Computed values

With rev-vdW-DF2//r²SCAN+rVV10, we obtain for the etch step (*O)2Si(OH)2 + HF(g) + H2O(g) → (*O)2SiF(OH) + H2O(g) + H2O(g) (HF replacing OH, with H2O as the proton's relay) on amorphous SiO2 with an OH coverage of 4.1 nm⁻² (reactant-state bonds at one Si centre: r(Si–O) = 1.60/1.63/1.64/1.64 Å, cell area = 1.45 nm²) (remark: not checked against measurements; one patch of a glass that a learned potential made; one site of one small amorphous model; the surface is metastable, as it has a lower form) a co-adsorption energy of both molecules before reaction (negative if bound) of -1.37 eV, a net reaction energy including product desorption, relative to the separated reactants of -0.14 eV, a reaction energy from the separated reactants to the separated products, at the best site found of -0.27 eV, a final-state energy before desorption, relative to the separated reactants of -0.93 eV and a co-desorption energy of the two gaseous products of 0.78 eV.